- CaCrO₈P₂Sr (P-1, No. 2): r2SCAN+U and HSE06 largest ω_LO among the polar modes 1181 cm^-1
- SSeSi (Ima2, No. 46): r2SCAN and r2SCAN+rVV10 largest ω_LO among the polar modes 589 cm^-1
- KCu2VSe4 (Ama2): r2SCAN meta-GGA largest ω_LO among the polar modes 382 cm^-1
- FeH₄KO₁₄P₄ (P-1, No. 2): r2SCAN+U+rVV10 and HSE06 largest ω_LO among the polar modes 3017 cm^-1
- PSSe₃Y (P-1, No. 2): r2SCAN and r2SCAN+rVV10 largest ω_LO among the polar modes 533 cm^-1
- P₂Se₆SmTl (P2₁, No. 4): r2SCAN and r2SCAN+rVV10 largest ω_LO among the polar modes 506 cm^-1
- 9R-cesium nickel fluoride: r2SCAN+U and HSE06 largest ω_LO among the polar modes 460 cm^-1
- Ba₂GeO₂S₂ (P2₁/m, No. 11): r2SCAN meta-GGA largest ω_LO among the polar modes 715 cm^-1
- CuP₄O₁₁ (copper ultraphosphate) (P-1, No. 2): r2SCAN and HSE06 largest ω_LO among the polar modes 1382 cm^-1
- Na3VO3S (R3c): r2SCAN meta-GGA largest ω_LO among the polar modes 914 cm^-1
- Bi₂O₂₁S₆ (P-1, No. 2): r2SCAN meta-GGA largest ω_LO among the polar modes 1406 cm^-1
- Zn2SeS (P3m1): r2SCAN meta-GGA largest ω_LO among the polar modes 334 cm^-1
- TmCuB5O10 (Ibam): r2SCAN and HSE06 largest ω_LO among the polar modes 1555 cm^-1
- Bi6MnSe10 (R-3m): r2SCAN+rVV10 and PBEsol+U largest ω_LO among the polar modes 186 cm^-1
- hexagonal Y2O2S (P-3m1): r2SCAN meta-GGA largest ω_LO among the polar modes 570 cm^-1
- BaGeHfO₅ (C2/c, No. 15): r2SCAN meta-GGA largest ω_LO among the polar modes 790 cm^-1
- Cs₂CeCl₆ (cesium hexachlorocerate(IV)) (P-3m1, No. 164): r2SCAN and r2SCAN+rVV10 largest ω_LO among the polar modes 304 cm^-1
- MgO₈V₃ (C2/c, No. 15): r2SCAN+U and HSE06 largest ω_LO among the polar modes 1062 cm^-1
- Ca₄O₁₉P₆ (P-1, No. 2): r2SCAN meta-GGA largest ω_LO among the polar modes 1331 cm^-1
- Cd₂SeTe (P3m1, No. 156): r2SCAN and r2SCAN+rVV10 largest ω_LO among the polar modes 196 cm^-1 [lab value: CdSe0.5Te0.5 (alloy, wurtzite, P63mc): zone-centre LO phonon = 157 cm⁻¹ (single crystal, 300 K, CdTe-like mode, average of A1 and E1, far-infrared reflectivity)]
- CsGaS3 (P21/c): r2SCAN and r2SCAN+rVV10 largest ω_LO among the polar modes 490 cm^-1
- Mn₂O₆Ti (P-31m, No. 162): r2SCAN+U and HSE06 largest ω_LO among the polar modes 797 cm^-1
- Cl₁₁CsHg₅ (C2/m, No. 12): r2SCAN and r2SCAN+rVV10 largest ω_LO among the polar modes 357 cm^-1
- AsBa₂MgP (Cmc2₁, No. 36): r2SCAN and r2SCAN+rVV10 largest ω_LO among the polar modes 319 cm^-1